PET-OMAD-S (machine-learned potential) gives an As-for-Sn substitution in NSnTi2 (P63/mmc) (1 in 8) a substitution energy of -0.20 eV.
TPSS gives a S-for-P substitution (site 4 of 8) in TlP5 (thallium pentaphosphide) (Pmc21) (1 in 20) (remark: doubtful: it includes the strain energy of another functional's geometry) a substitution energy of 0.38 eV.
DFT-PBEsol gives a B-for-C substitution in AgCNS (C2/c) (1 in 8) a substitution energy of 0.44 eV.
DFT-PBEsol gives an Al-for-Ge substitution in Ga2GeNa2Se6 (Fdd2) (1 in 4) a substitution energy of -0.48 eV.
DFT-PBEsol gives a Cd-for-Pd substitution (6-fold site) in BaPd5 (P6/mmm) (1 in 30) (remark: doubtful) a substitution energy of -0.69 eV.
DFT-r2SCAN gives an In-for-Al substitution in AlHfRh4Zn2 (P4/mmm) (1 in 4) a substitution energy of 1.39 eV.
DFT-r2SCAN gives a Se-for-Cl substitution in Br2Cl4Rb2Ti (I4/mmm) (1 in 16) a substitution energy of 2.69 eV.
DFT-PBEsol predicts that a Ge-for-Ga substitution (site 5 of 5) in Al2Ga5Sb7 (Cm) (1 in 15) (remark: doubtful) has a substitution energy of 0.82 eV.
SCAN gives a Se-for-Si substitution in zircon (ZrSiO4) (1 in 6) (remark: doubtful: it includes the strain energy of another functional's geometry) a substitution energy of 8.56 eV.
SCAN+rVV10 predicts that Br substituting for Cl (2-fold site) in ICl (Cm) (1 in 16) (remark: doubtful: it includes the strain energy of another functional's geometry) has a substitution energy of 0.08 eV.
MACE-MPA-0 (machine-learned potential) gives a Sn-for-Si substitution in Pt3Si2Sr (P6/mmm) (1 in 12) a substitution energy of 0.38 eV.
DFT-PBEsol predicts that a Ta-for-Hf substitution in HfGe2 (hafnium digermanide) (C2/c) (1 in 10) has a substitution energy of 1.39 eV.
DFT-r2SCAN gives Al substituting for In in Sc2InN3 (Pmmm) (1 in 4) a substitution energy of -2.50 eV.
DFT-HSE06 gives a Re-for-Cd substitution in cadmium tin phosphide chalcopyrite (1 in 10) (remark: doubtful: it includes the strain energy of another functional's geometry) a substitution energy of 2.36 eV.
HSE06+D3(BJ) gives a Cl-for-Se substitution in HfS3SeSn (P-1) (1 in 4) (remark: doubtful: it includes the strain energy of another functional's geometry) a substitution energy of -0.27 eV.
SOGGA predicts that a Se-for-Br substitution in BrInO4Sb2 (P4/mmm) (1 in 4) (remark: doubtful: it includes the strain energy of another functional's geometry) has a substitution energy of 1.84 eV.